Simulation summary

According to r2SCAN+rVV10, amorphous Ge25S67Se8 (remark: a learned potential made the glass; this method failed its lab check; its conductivities tend to be low) has a thermal conductivity at room temperature from Allen-Feldman theory of 0.166 W/m-K and a thermal diffusivity κ/(ρc) at room temperature of 0.130 mm²/s.
According to r2SCAN+rVV10, amorphous Ga23Se70Te7 (remark: a learned potential made the glass; this method failed its lab check; its conductivities tend to be low) has a thermal conductivity at room temperature from Allen-Feldman theory of 0.155 W/m-K and a thermal diffusivity κ/(ρc) at room temperature of 0.113 mm²/s.
At the r2SCAN+rVV10 level, glassy Ge26S58Te16 (remark: a learned potential made the glass; this method failed its lab check; its conductivities tend to be low) shows a thermal conductivity at room temperature from Allen-Feldman theory of 0.170 W/m-K and a thermal diffusivity κ/(ρc) at room temperature of 0.134 mm²/s.
At the r2SCAN+rVV10 level, glassy Ba0.45Zn0.32Si0.23O1.23 (remark: a learned potential made the glass; this method failed its lab check; its conductivities tend to be low) shows a thermal conductivity at room temperature from Allen-Feldman theory of 0.454 W/m-K and a thermal diffusivity κ/(ρc) at room temperature of 0.232 mm²/s.
According to r2SCAN+rVV10, amorphous C95H5 at 3.254 g/cm³ (remark: a learned potential made the glass; the glass is under strong stress; this method failed its lab check; its conductivities tend to be low) has a thermal conductivity at room temperature from Allen-Feldman theory of 2.39 W/m-K and a thermal diffusivity κ/(ρc) at room temperature of 1.21 mm²/s.
According to r2SCAN+rVV10, amorphous Si89P11 oxide (remark: a learned potential made the glass; this method failed its lab check; its conductivities tend to be low) has a thermal conductivity at room temperature from Allen-Feldman theory of 0.926 W/m-K and a thermal diffusivity κ/(ρc) at room temperature of 0.547 mm²/s.
According to r2SCAN+rVV10, amorphous Hf52Sr19Si18Zr11 oxide (remark: a learned potential made the glass; this method failed its lab check; its conductivities tend to be low) has a thermal conductivity at room temperature from Allen-Feldman theory of 0.666 W/m-K and a thermal diffusivity κ/(ρc) at room temperature of 0.296 mm²/s.
According to r2SCAN+rVV10, glassy Si–C–N–H (45 at.% Si, 23 at.% C, 11 at.% N and 21 at.% H, ρ = 2.408 g/cm³) (remark: a learned potential made the glass; this method failed its lab check; its conductivities tend to be low) has a thermal conductivity at room temperature from Allen-Feldman theory of 0.898 W/m-K and a thermal diffusivity κ/(ρc) at room temperature of 0.468 mm²/s.
According to r2SCAN+rVV10, glassy AlHfOxNy (Al:Hf = 80:20, O:N = 50:50) (remark: a learned potential made the glass; this method failed its lab check; its conductivities tend to be low) has a thermal conductivity at room temperature from Allen-Feldman theory of 1.05 W/m-K and a thermal diffusivity κ/(ρc) at room temperature of 0.438 mm²/s.
According to r2SCAN+rVV10, glassy AlSiCaOxNy (Al:Si:Ca = 40:40:20, O:N = 72:28) (remark: a learned potential made the glass; this method failed its lab check; its conductivities tend to be low) has a thermal conductivity at room temperature from Allen-Feldman theory of 1.03 W/m-K and a thermal diffusivity κ/(ρc) at room temperature of 0.488 mm²/s.
According to r2SCAN+rVV10, glassy Ga7Se15Te78 (remark: a learned potential made the glass; this method failed its lab check; its conductivities tend to be low) has a thermal conductivity at room temperature from Allen-Feldman theory of 0.137 W/m-K and a thermal diffusivity κ/(ρc) at room temperature of 0.120 mm²/s.
At the r2SCAN+rVV10 level, glassy Ti0.76Zn0.17Ta0.07O1.865 (remark: a learned potential made the glass; this method failed its lab check; its conductivities tend to be low) shows a thermal conductivity at room temperature from Allen-Feldman theory of 1.11 W/m-K and a thermal diffusivity κ/(ρc) at room temperature of 0.412 mm²/s.
According to r2SCAN+rVV10, amorphous Zr77Y23 oxide (remark: a learned potential made the glass; this method failed its lab check; its conductivities tend to be low) has a thermal conductivity at room temperature from Allen-Feldman theory of 0.988 W/m-K and a thermal diffusivity κ/(ρc) at room temperature of 0.403 mm²/s.
At the r2SCAN+rVV10 level, glassy Zn0.46In0.26Si0.15Ga0.13O1.345 (remark: a learned potential made the glass; this method failed its lab check; its conductivities tend to be low) shows a thermal conductivity at room temperature from Allen-Feldman theory of 0.708 W/m-K and a thermal diffusivity κ/(ρc) at room temperature of 0.281 mm²/s.
According to r2SCAN+rVV10, glassy Zn0.64In0.18Sn0.18O1.27 (remark: a learned potential made the glass; this method failed its lab check; its conductivities tend to be low) has a thermal conductivity at room temperature from Allen-Feldman theory of 0.794 W/m-K and a thermal diffusivity κ/(ρc) at room temperature of 0.298 mm²/s.
According to r2SCAN+rVV10, glassy AlBaHfLaOxNy (Al:Ba:Hf:La = 50:24:18:8, O:N = 78:22) (remark: a learned potential made the glass; this method failed its lab check; its conductivities tend to be low) has a thermal conductivity at room temperature from Allen-Feldman theory of 0.614 W/m-K and a thermal diffusivity κ/(ρc) at room temperature of 0.303 mm²/s.